{"compound": "NH₂NH adsorbed on (110)-oriented Mo precovered with ethylbenzene at 1.7 × 10¹⁴ molecules/cm²", "system": "1.75 nm² cell, PhEt: ethylbenzene", "method": "r2SCAN+rVV10//rev-vdW-DF2", "remark": "the same calculation in rev-vdW-DF2 missed its lab check on clean surfaces; the search may have missed a lower arrangement of the layer", "formation energy relative to NH₃(g) and H₂(g) [eV]": -0.10}
{"compound": "Ru(C₂H₅)(CO) adsorbed on the Ru (10-15) facet", "method": "RPBE//rev-vdW-DF2", "remark": "the same calculation in rev-vdW-DF2 missed its lab check", "reaction energy to form it from solid ruthenium and gaseous CH₄, H₂O and H₂ [eV]": 2.84}
{"compound": "CHC(C)O(ads) on O-precovered Rh(211) with an O areal density of 16.9 × 10^14 cm⁻²", "system": "lateral cell area: 1.07 nm²", "method": "RPBE//rev-vdW-DF2", "remark": "the same calculation in rev-vdW-DF2 missed its lab check on clean surfaces; the surface itself rearranges; the layer rearranges into a higher form than its reference, and a lower one may exist; an adsorbed state may be short-lived; the layer has a lower arrangement that the search missed; may include a further rebuilding of the surface; the layer is metastable", "formation energy taking CH₄(g), H₂O(g) and H₂(g) as reference states [eV]": 7.36, "ΔE_ads relative to the clean surface (positive = weaker adsorption) [eV]": 2.75}
{"compound": "CCN adsorbed on Si-terminated PtSi(011) (axes b < a < c)", "method": "RPBE//rev-vdW-DF2", "remark": "the same calculation in rev-vdW-DF2 missed its lab check", "formation energy taking CH₄(g), NH₃(g) and H₂(g) as reference states [eV]": 5.25}
{"compound": "[CH3][N]1[Si]2[N]([CH3])[C]12[CH3] adsorbed on Ir(111)", "method": "RPBE//rev-vdW-DF2", "remark": "the same calculation in rev-vdW-DF2 missed its lab check", "reaction energy of formation from gaseous CH₄, NH₃, SiH₄ and H₂ [eV]": 3.02}
{"compound": "H_O (one H on an O site) in amorphous InGaZnO₄", "system": "mean over sites, Fermi level at the conduction band minimum, against ½O₂ and ½H₂", "method": "DD-PBE0", "remark": "a learned potential made the glass; not checked against measurements", "defect formation energy, q = +1 [eV]": 3.52}
{"compound": "CH₂CCH adsorbed on the W (110) facet", "method": "RPBE//rev-vdW-DF2", "remark": "the same calculation in rev-vdW-DF2 missed its lab check", "formation energy relative to CH₄(g) and H₂(g) [eV]": 2.26}
{"compound": "SiH₃SiH₂ on the Mo/Si-terminated (110) surface of tetragonal MoSi₂", "method": "RPBE//rev-vdW-DF2", "remark": "the same calculation in rev-vdW-DF2 missed its lab check; an adsorbate has partly split", "formation energy relative to SiH₄(g) and H₂(g) [eV]": -1.14}